First-principles data

We ran LDA on R-type 2L-MoS2 in a sliding-induced stacking transition from AbA BcB to AbA CaC (compressed along the stacking direction at 4 GPa, stacking written bottom first, anions in caps) (remark: the same calculation in r2SCAN+rVV10 missed its lab check) and found that its shear domain-wall width w from the Frenkel-Kontorova (FK) model is 2.28 nm. We ran r2SCAN+rVV10 on a parallel bilayer of MoSe2 sliding from AbA BcB to AbA CaC stacking (under a vertical pressure of 4 GPa, sites lettered from the bottom, anions in capitals) (remark: this method missed its lab check) and found that its shear domain-wall width w from the Frenkel-Kontorova (FK) model is 2.53 nm. We ran optB86b-vdW on a bilayer of α-In2Se3 (fourfold side down) on α-In2Se3 (fourfold side up) sliding from AcBbA BcCaB to AcBbA CaAbC stacking (at -1% biaxial strain, sites lettered from the bottom, anions in capitals) (remark: the same calculation in r2SCAN+rVV10 missed its lab check; a layer's own planes slip at some shifts, so it may keep its form only by symmetry; sensitive to the choice of valence shells) and found that its shear domain-wall width w from the Frenkel-Kontorova (FK) model is 3.49 nm. When R-type 2L-WS2 in a sliding-induced stacking transition from AbA BcB to AbA CaC (biaxial strain of -4%, stacking sequence read from the bottom up, capital letters denote anions) is calculated with LDA (remark: the same calculation in r2SCAN+rVV10 missed its lab check), the shear domain-wall width w from the Frenkel-Kontorova (FK) model is 4.68 nm. We ran optB86b-vdW on R-type 2L-WSe2 in a sliding-induced stacking transition from AbA BcB to AbA CaC (site order: bottom to top, uppercase = anion) (remark: the same calculation in r2SCAN+rVV10 missed its lab check; sensitive to the choice of valence shells) and found that its shear domain-wall width w from the Frenkel-Kontorova (FK) model is 4.16 nm. When 2L-ZrSe2 (antiparallel, AbC AcB → AbC BaC sliding) (biaxial strain of -4%, stacking sequence read from the bottom up, capital letters denote anions) is calculated with LDA (remark: the same calculation in r2SCAN+rVV10 missed its lab check; rough, as the gap is nearly or fully closed), the shear domain-wall width w from the Frenkel-Kontorova (FK) model is 3.68 nm. When a sliding parallel H-MoTe2 bilayer (initial stacking AbA BcB, final stacking AbA CaC) (compressed along the stacking direction at 1 GPa, stacking written bottom first, anions in caps) is calculated with r2SCAN+rVV10 (remark: this method missed its lab check), the shear domain-wall width w from the Frenkel-Kontorova (FK) model is 3.01 nm. When R-type (parallel) bilayer InSe sliding from the AbbA BccB state to the AbbA CaaC state (compressed along the stacking direction at 1 GPa, stacking written bottom first, anions in caps) is calculated with rev-vdW-DF2 (remark: the same calculation in r2SCAN+rVV10 missed its lab check; sensitive to the choice of valence shells), the shear domain-wall width w from the Frenkel-Kontorova (FK) model is 2.67 nm. We ran LDA on 2L-HfS2 (antiparallel, AbC AcB → AbC BaC sliding) (compressed along the stacking direction at 4 GPa, stacking written bottom first, anions in caps) (remark: the same calculation in r2SCAN+rVV10 missed its lab check) and found that its shear domain-wall width w from the Frenkel-Kontorova (FK) model is 2.89 nm. We ran rev-vdW-DF2 on a parallel bilayer of GaS sliding from AbbA BccB to AbbA CaaC stacking (sites lettered from the bottom, anions in capitals) (remark: the same calculation in r2SCAN+rVV10 missed its lab check; sensitive to the choice of valence shells) and found that its shear domain-wall width w from the Frenkel-Kontorova (FK) model is 4.32 nm. We ran r2SCAN+rVV10 on 2L-SnSe2 (antiparallel, AbC AcB → AbC BaC sliding) (compressed along the stacking direction at 4 GPa, stacking written bottom first, anions in caps) (remark: this method missed its lab check) and found that its shear domain-wall width w from the Frenkel-Kontorova (FK) model is 2.04 nm. We ran optB86b-vdW on 2L-PtS2 (antiparallel, AbC AcB → AbC BaC sliding) (biaxial strain of +4%, stacking sequence read from the bottom up, capital letters denote anions) (remark: the same calculation in r2SCAN+rVV10 missed its lab check; sensitive to the choice of valence shells) and found that its shear domain-wall width w from the Frenkel-Kontorova (FK) model is 3.03 nm.